1. CsCl-type FeSi, (110)-oriented surface, 13.5 Å slab: r²SCAN surface formation energy 1.88 J/m²
2. Ti2V2C3 [C2/m], (001)-oriented surface, 14.8 Å slab: HSE06 net magnetic moment μ 0.16 μ_B/atom
3. Au3Ag3Al2 [P-62m], (10-10) surface, 6.3 Å film: r²SCAN (remark: doubtful) work function Φ 4.56 eV
4. Ag5InSn [P4/mmm], neutral tin-site vacancy (V_Sn), 28-site supercell: r²SCAN average nearest-neighbor outward relaxation at the defect site -0.138 Å, maximum host-atom displacement Δr_max 0.145 Å
5. PdNi4Cu4 [I4/mmm]: PBEsol+SOC net magnetic moment μ 0.13 μ_B/atom
6. Na2ZrGe2O7 [P-1]: HSE06 a-axis lattice constant 5.644 Å, b-axis length 6.672 Å, c lattice constant 9.191 Å
7. HfSb2 [I4/mcm]: GGA-PBEsol ΔH_f -0.47 eV atom⁻¹
8. MnFe14Ge [Cmmm], neutral Ge-on-Fe antisite (site 4 of 6), 32-atom cell: r²SCAN average nearest-neighbor outward relaxation at the defect site 0.018 Å, maximum host-atom displacement Δr_max 0.020 Å
9. Y2CoNiO6 [R-3], magnesium at the nickel position (Mg_Ni), 1 of 4 replaced: GGA-PBEsol (remark: doubtful: the moment doesn't fit the electron count, so bands are partly filled on this k-mesh) density of states N(E) averaged over approximately E_F ± 0.4 eV 0.502 states/eV per atom, spin polarisation of the electronic states near the Fermi level -26.98 %, total magnetic moment per cell 5.38 μ_B, maximum atom-resolved spin moment 0.648 μ_B
10. Ag2Al2STe3 [C2], O substituting for S, 1 in 4: r²SCAN+D3(BJ) energy of substitution -1.67 eV
11. PdAuAg4 [C2/m], (100)-oriented surface, 12.8 Å slab: GGA-PBEsol (remark: doubtful) work function Φ 4.39 eV
12. MgHf4N5, (001)-oriented slab, slab thickness ca. 9 Å, Miller indices {100} referred to the underlying cubic lattice: TASK work function Φ 0.76 eV